Simulation summary

| compound | symmetry | system | method | remark | result |
|---|---|---|---|---|---|
| diamond cubic Si | - | Re interstitial (Re_i), charge -1, spin 1, about Td symmetry, nucleus: Si with 4 Si at 2.35 to 2.36 Å, 5.94 Å from the atom with the most spin, mean of 12 alike | r2SCAN on HSE06 geometries | sensitive to the k-mesh | net spin on the atom (in its Voronoi cell) 0.013 electrons |
| 4H-SiC | - | vacancy–O defect pair (V_Si–O_i), 4H polytype, charge -1, spin 1/2, on the hexagonal site of Si, about Cs symmetry, nucleus: Si with 4 C at 1.82 to 1.89 Å, 1.82 Å from the atom with the most spin, mean of 2 alike | HSE | - | net spin on the atom (in its Voronoi cell) 0.013 electrons; net s spin on the atom (in its PAW sphere) -0.004 electrons; net p spin on the atom (in its PAW sphere) -0.008 electrons; net d spin on the atom (in its PAW sphere) 0.013 electrons |
| monoclinic HfO2 | P2_1/c | Ti interstitial (Ti_i), charge +1, spin 1/2, about Ci symmetry, nucleus: Hf with 7 O at 2.05 to 2.24 Å, 2.96 Å from the atom with the most spin, mean of 2 alike | HSE | - | net spin on the atom (in its Voronoi cell) 0.041 electrons; net d spin on the atom (in its PAW sphere) 0.034 electrons |